Computed values

When Ba5Sc2NbO9Br2 (P4mm) is calculated with r²SCAN+rVV10, the G is 40 GPa and the Young's modulus of elasticity is 102 GPa.
In experiments on Rh (Fm-3m), the Young's modulus is 386 GPa (293 K, 99% purity). In experiments on Rh (fcc, Fm-3m), the shear modulus is 147.1 GPa. We ran DFT-r2SCAN on hcp metallic rhodium and found that its G is 111 GPa and its Young's modulus of elasticity is 294 GPa.
We ran r²SCAN+U on Mg3Mn3V4O16 (R32) and found that its G is 57 GPa and its Young's modulus of elasticity is 145 GPa.
When La$_9$Ni$_{38}$ (R$\bar{3}$m) is calculated with DFT-r2SCAN, the G is 45 GPa and the Young's modulus of elasticity is 121 GPa.